First-principles data

Within DFT (r2SCAN), Ge4SeS3 (Pm) is found to have a hole effective mass mh* harmonically averaged over directions of 0.467 m_e.
Within rev-vdW-DF2, spinel sodium molybdate is found to have a hole effective mass mh* harmonically averaged over directions of 6.030 m_e.
Within DFT (PBEsol), SrPbO3 (I4/mcm) (remark: doubtful: the gap is so narrow that the bands may be inverted) is found to have a hole effective mass mh* harmonically averaged over directions of 0.605 m_e.
Within PBE+D3(BJ), Mo4S3Se4Te (Cm) is found to have a hole effective mass mh* harmonically averaged over directions of 0.992 m_e.
ordered K0.5Na0.5NbO3 (R3m) was studied in DFT (PBEsol) (remark: doubtful), where its hole effective mass mh* harmonically averaged over directions equals 1.573 m_e.
Hf1 O4 Sn1 (I4_1/a) (under 12 GPa pressure) was studied in optB86b-vdW, where its hole effective mass mh* harmonically averaged over directions equals 1.883 m_e.
C5 Si3 Ti2 (P3m1) (under 4 GPa pressure) was studied in GLLB-SC (remark: doubtful), where its hole effective mass mh* harmonically averaged over directions equals 1.923 m_e.
Within DFT-LDA, a free-standing 2D crystal of copper(I) bromide (CuBr) (cell parameters taken from CuI) is found to have a hole effective mass mh* harmonically averaged over directions of 1.513 m_e.